Calculated properties

With DFT-r2SCAN, we obtain for ScTiRhPt (F-43m, no. 216) a mean Bader effective charge Q_B of Sc of 1.63 e, a mean Bader effective charge Q_B of Ti of 1.50 e, a mean Bader effective charge Q_B of Rh of -1.31 e and a mean Bader effective charge Q_B of Pt of -1.82 e.

Calculations on Ba5CrN5 (C2/m, no. 12) with r2SCAN+rVV10 yield a m_h* (2° from a) of 0.87 m0, a b-axis hole effective mass of 1.8 m0 and an effective mass of holes at 2° to the ab-plane normal of 4.2 m0.